Simulation summary

compound	symmetry	system	functional	remark	result
Ag₂SrSe₂	No. 15	-	mTASK	-	hole mass (harmonic mean over directions) 0.744 m_e
MoS3	P63	-	rSCAN	-	mean electron effective mass 0.79 m_e
Al₃Cu₄PtNi₂	No. 156	-	MACE-MPA-0 (machine-learned potential)	-	bulk modulus 118 GPa
BiTiSrNaO₆	No. 216	-	HSE06	-	theoretical band gap 2.42 eV
MoZr₄N₄	No. 87	-	PET-OMAD-S (machine-learned potential)	-	elastic constant C44 102.2 GPa; Poisson's ratio (Hill average) 0.273; longitudinal speed of sound in a polycrystal 6.972 km/s; transverse speed of sound in a polycrystal 3.896 km/s; elastic Debye temperature 557.2 K
K2SrMnV2O8	P-3m1	-	PBEsol	-	mean electron effective mass 1.65 m_e
NbTaN₂	No. 164	-	LAK	-	density of states within about 0.4 eV of the Fermi level 0.252 states/eV per atom
Ca2MoO5	C2	-	PBEsol	without LO-TO splitting	highest zone-center phonon frequency 800 cm-1
AuCo₄Ta	No. 216	no spin	r2SCAN	-	volume 12.2 Å³/atom
La4ZnNi3O10	P-1	-	r2SCAN	-	volume 13.0 Å³/atom
ZnMgO₂	No. 6	-	LDA	doubtful: the cell isn't fully relaxed	volume 11.6 Å³/atom
W₃TaS₄Te₄	No. 6	-	r2SCAN+D3(BJ)	-	formation energy -0.56 eV/atom